Computed values

crystal & case & theory & remark & ²⁹Si A-tensor principal component of least magnitude [MHz] & ²⁹Si hyperfine parameter A$_{2}$ (principal values ordered by magnitude) [MHz] & largest-magnitude principal value of the ²⁹Si hyperfine tensor [MHz] \\
\hline
4H-SiC & Ti replacing Si complexed with Be replacing Si (Ti$_{\mathrm{Si}}$–Be$_{\mathrm{Si}}$), 4H polytype, charge -1, spin 1/2, on the hexagonal site of Si and the quasi-cubic site of Si, about C1 symmetry, nucleus: Si with 4 C at 1.86 to 1.90 Å, 1.86 Å from the atom with the most spin, the 2nd highest in isotropic coupling's size of 3 such & HSE06 & the isotropic part lacks core polarization & 25.0 & 25.7 & 27.5 \\
Si & N interstitial defect complexed with a substitutional Bi atom (N$_{\mathrm{i}}$–Bi$_{\mathrm{Si}}$), charge +1, spin 1/2, about Cs symmetry, nucleus: Si with 4 Si at 2.36 Å, 9.56 Å from the atom with the most spin & HSE06 & sensitive to the k-mesh; the isotropic part lacks core polarization & -15.5 & -16.3 & -22.0 \\